{"compound": "TiMg2", "space_group": "P6/mmm", "method": "MACE-MPA-0 (machine-learned potential)", "Voigt–Reuss–Hill shear modulus [GPa]": 36.64, "E_Hill [GPa]": 93.14, "c11 [GPa]": 135.2, "c12 [GPa]": 50.94, "c13 [GPa]": 33.54, "c33 [GPa]": 110.2}
{"compound": "InCaP", "space_group": "No. 156", "method": "PET-OMat-S (machine-learned potential)", "Voigt–Reuss–Hill shear modulus [GPa]": 24.10, "E_Hill [GPa]": 60.16, "c11 [GPa]": 86.76, "c12 [GPa]": 23.12, "c13 [GPa]": 21.85, "c33 [GPa]": 57.78}
{"compound": "BaC2N2Se2", "space_group": "No. 15", "method": "PET-OMat-S (machine-learned potential)", "Voigt–Reuss–Hill shear modulus [GPa]": 11.72, "E_Hill [GPa]": 29.08, "Poisson's ratio (Voigt–Reuss–Hill average)": 0.241, "aggregate compressional wave velocity VP [km/s]": 3.203, "vt (polycrystal) [km/s]": 1.872, "Debye temperature derived from elastic moduli [K]": 212.4}
{"compound": "LiSbTe2", "space_group": "R-3m", "method": "DFT-PBEsol", "Voigt–Reuss–Hill shear modulus [GPa]": 21.77, "E_Hill [GPa]": 54.14, "c11 [GPa]": 71.73, "c12 [GPa]": 19.67, "c13 [GPa]": 21.89}
{"compound": "VMoC2", "space_group": "No. 194", "method": "PET-OMat-S (machine-learned potential)", "Voigt–Reuss–Hill shear modulus [GPa]": 196.4, "E_Hill [GPa]": 487.8, "c11 [GPa]": 543.3, "c12 [GPa]": 147.9, "c13 [GPa]": 194.8, "c33 [GPa]": 701.5}
{"compound": "CsNO3 (caesium nitrate)", "space_group": "No. 160", "method": "DFT-PBEsol", "Voigt–Reuss–Hill shear modulus [GPa]": 4.76, "E_Hill [GPa]": 12.69, "c11 [GPa]": 27.89, "c12 [GPa]": 12.49, "c13 [GPa]": 10.81}
{"compound": "NaAg2BiBrCl5", "space_group": "P1", "method": "PET-OMat-S (machine-learned potential)", "Voigt–Reuss–Hill shear modulus [GPa]": 5.31, "E_Hill [GPa]": 14.57, "highest Γ-point phonon frequency of the simulation cell [cm⁻¹]": 234.8, "E_mix (ref. NaAg2BiBr6 and NaAg2BiCl6, both R3) [meV atom⁻¹]": 0.532, "Poisson's ratio (Voigt–Reuss–Hill average)": 0.370, "aggregate compressional wave velocity VP [km/s]": 2.490}
{"compound": "HgCd5STe5", "space_group": "No. 156", "method": "Stillinger-Weber (force field)", "Voigt–Reuss–Hill shear modulus [GPa]": 20.86, "E_Hill [GPa]": 54.24, "c11 [GPa]": 74.56, "c12 [GPa]": 32.31, "c13 [GPa]": 28.80, "c33 [GPa]": 78.76}
{"compound": "NaLiS", "space_group": "P4/nmm", "method": "PET-OMAD-S (machine-learned potential)", "Voigt–Reuss–Hill shear modulus [GPa]": 25.49, "E_Hill [GPa]": 61.75, "c11 [GPa]": 76.86, "c12 [GPa]": 4.69, "c13 [GPa]": 22.48, "c33 [GPa]": 68.35}
{"compound": "InCu2Zr", "space_group": "No. 225", "system": "under an applied pressure of 6 GPa", "method": "PET-OMAD-S (machine-learned potential)", "Voigt–Reuss–Hill shear modulus [GPa]": 55.78, "E_Hill [GPa]": 148.7, "c11 [GPa]": 191.9, "c12 [GPa]": 125.8, "c44 [GPa]": 79.22, "Poisson's ratio (Voigt–Reuss–Hill average)": 0.332}
{"compound": "InYN2", "space_group": "No. 122", "method": "DFT-PBEsol", "Voigt–Reuss–Hill shear modulus [GPa]": 33.33, "E_Hill [GPa]": 91.81, "c11 [GPa]": 146.8, "c12 [GPa]": 111.3, "c13 [GPa]": 114.0}
{"compound": "zinc-blende AlAs", "space_group": "F-43m", "method": "DFT-PBEsol", "Voigt–Reuss–Hill shear modulus [GPa]": 39.38, "E_Hill [GPa]": 99.98, "c11 [GPa]": 107.8, "c12 [GPa]": 54.58, "c44 [GPa]": 51.22, "measured": "shear modulus 42.4 GPa, Young's modulus 116 GPa, C11 119.3 GPa (zinc blende, 300 K), C12 57.5 GPa (zincblende), C44 59.4 GPa (cubic, 298 K)"}